Computed values

Task: estimate the r²SCAN result for monoclinic AgAu$_3$Pd$_4$ (space group P2/m, monoclinic).
Answer: C$_{abs}$/V of a small sphere in water (400–700 nm) 19 μm²/μm³ and C$_{abs}$/V of a small sphere in water (700–1350 nm) 4.5 μm²/μm³

Q: What does r²SCAN give for rhombohedral InNY$_2$ (space group R$\bar{3}$m, rhombohedral)?
A: The C$_{abs}$/V of a small sphere in water (400–700 nm) is 22 μm²/μm³ and the C$_{abs}$/V of a small sphere in water (700–1350 nm) is 7.3 μm²/μm³.

Task: estimate the r²SCAN+rVV10 result for CoSnSe3 (space group P21/m).
Answer: C$_{abs}$/V of a small sphere in water (400–700 nm) 15 μm²/μm³ and C$_{abs}$/V of a small sphere in water (700–1350 nm) 4.0 μm²/μm³

Task: estimate the r²SCAN result for Sm2InGe2 (space group P4/mbm).
Answer: C$_{abs}$/V of a small sphere in water (400–700 nm) 12 μm²/μm³ and C$_{abs}$/V of a small sphere in water (700–1350 nm) 4.3 μm²/μm³

Task: estimate the r²SCAN result for orthorhombic CuNbPtRu (space group Pmmm, orthorhombic).
Answer: C$_{abs}$/V of a small sphere in water (400–700 nm) 7.5 μm²/μm³ and C$_{abs}$/V of a small sphere in water (700–1350 nm) 2.3 μm²/μm³

Q: What does r²SCAN+rVV10 give for orthorhombic BiSn (space group Fmmm, orthorhombic)?
A: The C$_{abs}$/V of a small sphere in water (400–700 nm) is 9.5 μm²/μm³ and the C$_{abs}$/V of a small sphere in water (700–1350 nm) is 1.7 μm²/μm³.

Task: estimate the r²SCAN+rVV10 result for LaAuSnS (space group R-3m).
Answer: C$_{abs}$/V of a small sphere in water (400–700 nm) 17 μm²/μm³ and C$_{abs}$/V of a small sphere in water (700–1350 nm) 7.6 μm²/μm³

Task: estimate the r²SCAN result for tetragonal BaZn$_{11}$ (space group I4$_1$/amd, tetragonal).
Answer: C$_{abs}$/V of a small sphere in water (400–700 nm) 8.5 μm²/μm³ and C$_{abs}$/V of a small sphere in water (700–1350 nm) 2.4 μm²/μm³

Task: estimate the r²SCAN result for hexagonal CPbTi$_2$ (space group P6$_3$/mmc, hexagonal).
Answer: C$_{abs}$/V of a small sphere in water (400–700 nm) 13 μm²/μm³ and C$_{abs}$/V of a small sphere in water (700–1350 nm) 5.6 μm²/μm³

Task: estimate the r²SCAN result for hexagonal CrPTi (space group P$\bar{6}$2m, hexagonal).
Answer: C$_{abs}$/V of a small sphere in water (400–700 nm) 9.4 μm²/μm³ and C$_{abs}$/V of a small sphere in water (700–1350 nm) 2.7 μm²/μm³

Q: What does r²SCAN give for monoclinic Ba$_2$Ge$_2$NNi$_2$ (space group C2/m, monoclinic)?
A: The C$_{abs}$/V of a small sphere in water (400–700 nm) is 24 μm²/μm³ and the C$_{abs}$/V of a small sphere in water (700–1350 nm) is 6.8 μm²/μm³.

Q: What does r²SCAN give for monoclinic Ga$_3$Sr$_2$Zn (space group Cm, monoclinic)?
A: The C$_{abs}$/V of a small sphere in water (400–700 nm) is 12 μm²/μm³ and the C$_{abs}$/V of a small sphere in water (700–1350 nm) is 4.4 μm²/μm³.

Task: estimate the r²SCAN result for orthorhombic Al$_2$GaY (space group Cmcm, orthorhombic).
Answer: C$_{abs}$/V of a small sphere in water (400–700 nm) 11 μm²/μm³ and C$_{abs}$/V of a small sphere in water (700–1350 nm) 5.6 μm²/μm³

Task: estimate the r²SCAN result for Sc2ZrTiN4 (space group P2/m).
Answer: C$_{abs}$/V of a small sphere in water (400–700 nm) 30 μm²/μm³ and C$_{abs}$/V of a small sphere in water (700–1350 nm) 12 μm²/μm³

Q: What does r²SCAN+rVV10 give for orthorhombic Bi$_3$Cs$_2$ (space group Fmmm, orthorhombic)?
A: The C$_{abs}$/V of a small sphere in water (400–700 nm) is 14 μm²/μm³ and the C$_{abs}$/V of a small sphere in water (700–1350 nm) is 3.8 μm²/μm³.

Q: What does r²SCAN give for orthorhombic Ag$_5$AuMg$_6$ (space group Cmmm, orthorhombic)?
A: The C$_{abs}$/V of a small sphere in water (400–700 nm) is 11 μm²/μm³ and the C$_{abs}$/V of a small sphere in water (700–1350 nm) is 2.8 μm²/μm³.

Task: estimate the r²SCAN result for orthorhombic B$_4$IrZr (space group Pbam, orthorhombic).
Answer: C$_{abs}$/V of a small sphere in water (400–700 nm) 15 μm²/μm³ and C$_{abs}$/V of a small sphere in water (700–1350 nm) 5.2 μm²/μm³

Task: estimate the r²SCAN result for orthorhombic MoPtRh$_2$ (space group Ama2, orthorhombic).
Answer: C$_{abs}$/V of a small sphere in water (400–700 nm) 5.7 μm²/μm³ and C$_{abs}$/V of a small sphere in water (700–1350 nm) 2.6 μm²/μm³

Q: What does r²SCAN+rVV10 give for inverse perovskite Ba$_3$OPb?
A: The C$_{abs}$/V of a small sphere in water (400–700 nm) is 17 μm²/μm³ and the C$_{abs}$/V of a small sphere in water (700–1350 nm) is 5.4 μm²/μm³.

Q: What does r²SCAN give for tetragonal CuMn$_3$Ti$_4$ (space group P4/mmm, tetragonal)?
A: The C$_{abs}$/V of a small sphere in water (400–700 nm) is 11 μm²/μm³ and the C$_{abs}$/V of a small sphere in water (700–1350 nm) is 4.9 μm²/μm³.

Q: What does r²SCAN give for orthorhombic Al$_2$CuLa (space group Cmcm, orthorhombic)?
A: The C$_{abs}$/V of a small sphere in water (400–700 nm) is 18 μm²/μm³ and the C$_{abs}$/V of a small sphere in water (700–1350 nm) is 7.2 μm²/μm³.

Task: estimate the r²SCAN result for tetragonal Ir$_2$Ni (space group I4/mmm, tetragonal).
Answer: C$_{abs}$/V of a small sphere in water (400–700 nm) 8.7 μm²/μm³ and C$_{abs}$/V of a small sphere in water (700–1350 nm) 1.9 μm²/μm³

Task: estimate the r²SCAN result for tetragonal CaGa$_3$La$_2$ (space group P4/mmm, tetragonal).
Answer: C$_{abs}$/V of a small sphere in water (400–700 nm) 17 μm²/μm³ and C$_{abs}$/V of a small sphere in water (700–1350 nm) 4.4 μm²/μm³

Q: What does r²SCAN give for La2SiN3 (space group Cmce)?
A: The C$_{abs}$/V of a small sphere in water (400–700 nm) is 7.6 μm²/μm³ and the C$_{abs}$/V of a small sphere in water (700–1350 nm) is 23 μm²/μm³.